Computed values

non-crystalline InGaZnO4, O atom (bonded to 2 In, 1 Ga and 1 Zn; to 2 In and 2 Ga without the defect; 2.44 Å from the defect) at an O vacancy holding two H (charge 0; as two H on metals; the missing O was bonded to 1 In and 2 Ga; nearest metals Ga at 2.0 Å, Ga at 2.0 Å, In at 2.4 Å, Zn at 2.9 Å and Zn at 3.0 Å); r²SCAN (remark: such values missed their lab check; a learned potential made the glass); nuclear quadrupole coupling constant C_Q of ¹⁷O 4.38 MHz; electric-field-gradient (EFG) asymmetry η 0.71
amorphous In-Ga-Zn-O (In:Ga:Zn = 1:2:1), O atom (bonded to 1 In, 2 Ga and 1 Zn; to 2 Ga and 1 Zn without the defect; 3.51 Å from the defect) at an O vacancy (charge 0; the missing O was bonded to 3 Ga; nearest metals Ga at 1.6 Å, Ga at 1.8 Å, Ga at 2.4 Å, Zn at 2.7 Å and Ga at 3.5 Å); LAK on r²SCAN geometries (remark: such values missed their lab check; a learned potential made the glass); nuclear quadrupole coupling constant C_Q of ¹⁷O 1.40 MHz
amorphous In-Ga-Zn-O (In:Ga:Zn = 1:3:2), O atom (bonded to 3 Ga; 2.57 Å from the defect) at an O vacancy holding two H (charge 0; as two H on metals; the missing O was bonded to 2 Ga and 1 Zn; nearest metals Ga at 1.9 Å, Ga at 2.0 Å, Zn at 2.2 Å, Ga at 3.1 Å and Ga at 3.2 Å); HSE06 on r²SCAN geometries (remark: such values missed their lab check; a learned potential made the glass); nuclear quadrupole coupling constant C_Q of ¹⁷O 5.66 MHz
amorphous Ga-Zn oxide (Ga:Zn = 1:1), O atom (bonded to 2 Ga and 1 Zn at 1.84 to 1.95 Å) (the higher in coupling of 2 such), defect-free, quenched sample 2; HSE06 on r²SCAN geometries (remark: such values missed their lab check; a learned potential made the glass); nuclear quadrupole coupling constant C_Q of ¹⁷O 6.04 MHz
amorphous In-Ga-Zn oxide (In:Ga:Zn = 4:2:3), O atom (bonded to 3 In and 1 Ga; 2.76 Å from the defect) at an O vacancy holding one H (charge -1; as H on metal; the missing O was bonded to 3 In and 1 Zn; nearest metals In at 1.9 Å, In at 2.2 Å, In at 2.2 Å, In at 2.4 Å and Zn at 2.9 Å); HSE06 on r²SCAN geometries (remark: such values missed their lab check; a learned potential made the glass; it may ionize in a larger cell; metals trap two of the electrons, and in HSE06 such forms are almost never as stable as charge +1); nuclear quadrupole coupling constant C_Q of ¹⁷O 2.15 MHz
amorphous InZnO_x (In/Zn = 1/1), O atom (bonded to 3 In; to 3 In and 1 Zn without the defect; 3.32 Å from the defect) at interstitial H (charge -1; as a hydroxyl; nearest metals Zn at 2.2 Å, Zn at 2.4 Å, In at 2.6 Å, In at 2.6 Å and In at 2.7 Å); r²SCAN (remark: such values missed their lab check; a learned potential made the glass; metals trap two of the electrons, and in HSE06 such forms are almost never as stable as charge +1; includes a lasting rearrangement of the glass); nuclear quadrupole coupling constant C_Q of ¹⁷O 4.76 MHz; electric-field-gradient (EFG) asymmetry η 0.70
amorphous In-Zn oxide (In:Zn = 1:2), O atom (bonded to 1 In and 3 Zn; 3.27 Å from the defect) at an O vacancy holding one H (charge +1; as H on metal; the missing O was bonded to 2 In and 2 Zn; nearest metals Zn at 1.9 Å, In at 2.1 Å, In at 2.3 Å, Zn at 2.9 Å and Zn at 3.5 Å); HSE06 on r²SCAN geometries (remark: such values missed their lab check; a learned potential made the glass); nuclear quadrupole coupling constant C_Q of ¹⁷O 1.77 MHz
amorphous In-Ga-Zn-O (In:Ga:Zn = 1:1:4), O atom (bonded to 1 Ga and 3 Zn; 3.12 Å from the defect) at an O vacancy holding one H (charge +1; as H on metal; the missing O was bonded to 1 In and 3 Zn; nearest metals Zn at 1.9 Å, Zn at 1.9 Å, Zn at 1.9 Å, In at 2.4 Å and Zn at 3.4 Å); HSE06 on r²SCAN geometries (remark: such values missed their lab check; a learned potential made the glass); nuclear quadrupole coupling constant C_Q of ¹⁷O 2.57 MHz
amorphous In-Ga-Zn-O (In:Ga:Zn = 5:1:6), O atom (bonded to 2 In and 1 Zn at 1.89 to 2.03 Å), defect-free, quenched sample 3; LAK on r²SCAN geometries (remark: such values missed their lab check; a learned potential made the glass); nuclear quadrupole coupling constant C_Q of ¹⁷O 5.14 MHz
non-crystalline Ga2O3, O atom (bonded to 4 Ga; 2.48 Å from the defect) at an O vacancy holding one H (charge -1; as H on metal; the missing O was bonded to 3 Ga; nearest metals Ga at 1.7 Å, Ga at 1.9 Å, Ga at 2.2 Å, Ga at 2.7 Å and Ga at 3.2 Å); r²SCAN (remark: such values missed their lab check; a learned potential made the glass; metals trap two of the electrons, and in HSE06 such forms are almost never as stable as charge +1); nuclear quadrupole coupling constant C_Q of ¹⁷O 4.03 MHz; electric-field-gradient (EFG) asymmetry η 0.07
amorphous In-Ga-Zn-O (In:Ga:Zn = 1:1:2), O atom (bonded to 1 In and 2 Zn; 3.74 Å from the defect) at an O vacancy holding one H (charge -1; as H on metal; the missing O was bonded to 1 Ga and 2 Zn; nearest metals Ga at 1.8 Å, Zn at 2.0 Å, Zn at 2.6 Å, Zn at 3.2 Å and Zn at 3.7 Å); LAK on r²SCAN geometries (remark: such values missed their lab check; a learned potential made the glass; it may ionize in a larger cell; metals trap two of the electrons, and in HSE06 such forms are almost never as stable as charge +1; includes a lasting rearrangement of the glass); nuclear quadrupole coupling constant C_Q of ¹⁷O 2.74 MHz
amorphous In-Ga-Zn-O (In:Ga:Zn = 2:1:2), O atom (bonded to 3 In; 2.75 Å from the defect) at an O vacancy holding two H (charge 0; as two H on metals; the missing O was bonded to 3 In and 1 Ga; nearest metals Ga at 1.9 Å, In at 2.3 Å, In at 2.6 Å, In at 2.6 Å and Ga at 3.3 Å); LAK on r²SCAN geometries (remark: such values missed their lab check; a learned potential made the glass); nuclear quadrupole coupling constant C_Q of ¹⁷O 5.24 MHz
amorphous GaZnO_x (Ga/Zn = 1/2), O atom (bonded to 2 Ga; 3.91 Å from the defect) at interstitial H (charge +1; as a hydroxyl; nearest metals Ga at 2.4 Å, Zn at 2.5 Å, Zn at 2.5 Å, Zn at 2.6 Å and Zn at 2.8 Å); r²SCAN (remark: such values missed their lab check; a learned potential made the glass; includes a lasting rearrangement of the glass; the sign means little, as η is near 1); nuclear quadrupole coupling constant C_Q of ¹⁷O 4.51 MHz; electric-field-gradient (EFG) asymmetry η 0.99
amorphous In-Ga-Zn-O (In:Ga:Zn = 2:1:1), O atom (bonded to 2 In and 1 Zn; 1.97 Å from the defect) at interstitial H (charge -1; as a hydroxyl; nearest metals Ga at 2.4 Å, In at 2.7 Å, In at 2.9 Å, Zn at 2.9 Å and In at 3.1 Å); r²SCAN (remark: such values missed their lab check; a learned potential made the glass; the structure isn't a minimum in HSE06; it may ionize in a larger cell; metals trap two of the electrons, and in HSE06 such forms are almost never as stable as charge +1; includes a lasting rearrangement of the glass); nuclear quadrupole coupling constant C_Q of ¹⁷O 4.69 MHz; electric-field-gradient (EFG) asymmetry η 0.61
amorphous GaZnO_x (Ga/Zn = 2/1), O atom (bonded to 1 Ga and 2 Zn; 2.25 Å from the defect) at an O vacancy holding one H (charge -1; as H on metal; the missing O was bonded to 2 Ga and 1 Zn; nearest metals Ga at 1.4 Å, Zn at 1.5 Å, Ga at 2.1 Å, Zn at 3.1 Å and Ga at 3.3 Å); r²SCAN (remark: such values missed their lab check; a learned potential made the glass; metals trap two of the electrons, and in HSE06 such forms are almost never as stable as charge +1); nuclear quadrupole coupling constant C_Q of ¹⁷O 4.53 MHz; electric-field-gradient (EFG) asymmetry η 0.60
amorphous In-Ga-Zn oxide (In:Ga:Zn = 1:3:6), O atom (bonded to 1 Ga and 2 Zn; 2.77 Å from the defect) at interstitial H (charge -1; as H on metal; nearest metals Zn at 1.6 Å, Zn at 1.7 Å, Ga at 2.3 Å, Zn at 2.9 Å and Zn at 3.0 Å); LAK on r²SCAN geometries (remark: such values missed their lab check; a learned potential made the glass; usually not the lowest form at this charge); nuclear quadrupole coupling constant C_Q of ¹⁷O 4.56 MHz
amorphous InZnO_x (In/Zn = 1/5), O atom (bonded to 2 In and 2 Zn at 1.97 to 2.35 Å), defect-free, quenched sample 2; LAK on r²SCAN geometries (remark: such values missed their lab check; a learned potential made the glass); nuclear quadrupole coupling constant C_Q of ¹⁷O -1.86 MHz
amorphous In-Ga-Zn-O (In:Ga:Zn = 2:2:1), O atom (bonded to 3 In and 1 Zn at 2.12 to 2.25 Å), defect-free, quenched sample 8; HSE06 on r²SCAN geometries (remark: such values missed their lab check; a learned potential made the glass); nuclear quadrupole coupling constant C_Q of ¹⁷O 2.47 MHz
amorphous In-Ga-Zn-O (In:Ga:Zn = 3:1:1), O atom (bonded to 3 In; to 4 In without the defect; 3.22 Å from the defect) at interstitial H (charge -1; as H on metal; nearest metals In at 1.8 Å, Ga at 1.9 Å, In at 2.8 Å, In at 3.0 Å and In at 3.2 Å); r²SCAN (remark: such values missed their lab check; a learned potential made the glass; usually not the lowest form at this charge); nuclear quadrupole coupling constant C_Q of ¹⁷O 2.85 MHz; electric-field-gradient (EFG) asymmetry η 0.35
amorphous In-Ga oxide (In:Ga = 1:2), O atom (bonded to 2 In and 1 Ga; 2.57 Å from the defect) at an O vacancy holding one H (charge +1; as H on metal; the missing O was bonded to 4 In; nearest metals In at 2.1 Å, In at 2.2 Å, In at 2.3 Å, Ga at 3.3 Å and In at 3.6 Å); LAK on r²SCAN geometries (remark: such values missed their lab check; a learned potential made the glass); nuclear quadrupole coupling constant C_Q of ¹⁷O 3.75 MHz
amorphous In-Ga-Zn-O (In:Ga:Zn = 1:4:1), O atom (bonded to 1 In and 2 Ga at 1.88 to 2.11 Å), defect-free, quenched sample 2; HSE06 on r²SCAN geometries (remark: such values missed their lab check; a learned potential made the glass); nuclear quadrupole coupling constant C_Q of ¹⁷O 5.27 MHz
amorphous InGaO_x (In/Ga = 1/1), O atom (bonded to 1 In and 2 Ga; 3.42 Å from the defect) at an O vacancy (charge 0; the missing O was bonded to 2 In and 1 Ga; nearest metals In at 1.8 Å, In at 2.3 Å, Ga at 3.0 Å, Ga at 3.1 Å and Ga at 3.3 Å); HSE06 on r²SCAN geometries (remark: such values missed their lab check; a learned potential made the glass); nuclear quadrupole coupling constant C_Q of ¹⁷O 4.81 MHz
amorphous In-Ga-Zn-O (In:Ga:Zn = 4:1:1), O atom (bonded to 3 In; to 3 In and 1 Zn without the defect; 2.36 Å from the defect) at an O vacancy (charge +2; the missing O was bonded to 3 In and 1 Ga; nearest metals In at 2.2 Å, Ga at 2.2 Å, In at 2.4 Å, In at 2.7 Å and Zn at 3.0 Å); r²SCAN (remark: such values missed their lab check; a learned potential made the glass; includes a lasting rearrangement of the glass); nuclear quadrupole coupling constant C_Q of ¹⁷O 5.62 MHz; electric-field-gradient (EFG) asymmetry η 0.21
amorphous InZnO_x (In/Zn = 1/3), O atom (bonded to 1 In and 3 Zn; 2.99 Å from the defect) at interstitial H (charge -1; as H on metal; nearest metals In at 2.0 Å, In at 2.1 Å, Zn at 2.4 Å, Zn at 2.6 Å and Zn at 2.7 Å); LAK on r²SCAN geometries (remark: such values missed their lab check; a learned potential made the glass; usually not the lowest form at this charge); nuclear quadrupole coupling constant C_Q of ¹⁷O -2.48 MHz